We ran r²SCAN-D4//ωB97X-D3(BJ) on the gas-phase dissociative ionization e⁻ + IrCp(CO)(CNMe) → Ir(CO)(CNMe)⁺ + Cp + 2 e⁻ (CNMe: methyl isocyanide) (remark: not checked against measurements; a ground state's spin is unsure) and found that its thermodynamic threshold energy at 0 K is 11.31 eV. When the gas-phase dissociative ionization e⁻ + Mo(NtBu)2Br2 → Mo(NtBu)Br2⁺ + NtBu + 2 e⁻ is calculated with ωB97M-V//ωB97X-D3(BJ) (remark: not checked against measurements; the double hybrid and the other functionals disagree), the thermodynamic threshold energy at 0 K is 12.08 eV. When Zn atom loss on electron ionization of gas-phase Zn(OAc) (giving rearranged OAc⁺ + 2e⁻) is calculated with ωB97M-V//ωB97X-D3(BJ) (remark: not checked against measurements), the thermodynamic threshold energy at 0 K is 9.69 eV. We ran r²SCAN-D4//ωB97X-D3(BJ) on the gas-phase DI process e⁻ + Al(CF3)Cl2 → 2e⁻ + AlCl2⁺ + CF3 (remark: not checked against measurements) and found that its thermodynamic threshold energy at 0 K is 10.93 eV. We ran r²SCAN-D4//ωB97X-D3(BJ) on the gas-phase dissociative electron attachment e⁻ + HfCp2Cl → HfCpCl + Cp⁻ (remark: not checked against measurements; a ground state's spin is unsure) and found that its thermodynamic threshold energy at 0 K is 2.80 eV. We ran B2GP-PLYP-D3(BJ)//ωB97X-D3(BJ) on the gas-phase dissociative ionization e⁻ + AlHMeCl → AlMeCl⁺ + H + 2 e⁻ (remark: not checked against measurements) and found that its thermodynamic threshold energy at 0 K is 10.40 eV. We ran ωB97M-V//ωB97X-D3(BJ) on the gas-phase ion-pair formation e⁻ + Si(OMe)2(OiPr) → Si(OMe)(OiPr)⁺ + OCH3⁻ + e⁻ (remark: not checked against measurements) and found that its thermodynamic threshold energy at 0 K is 9.54 eV. When dissociative electron attachment to gas-phase GaClBr yielding GaBr⁻ + Cl is calculated with B2GP-PLYP-D3(BJ)//ωB97X-D3(BJ) (remark: not checked against measurements), the thermodynamic threshold energy at 0 K is 1.78 eV.